Computed values

β′-Mg9Si5, indium substitutional on magnesium (4-fold site), 1 in 18 / r2SCAN+SOC / density of states within about 0.4 eV of the Fermi level 0.208 states/eV per atom
RhPdBaGe2 (space group I-4m2, no. 119) / rev-vdW-DF2 / density of states within about 0.4 eV of the Fermi level 0.604 states/eV per atom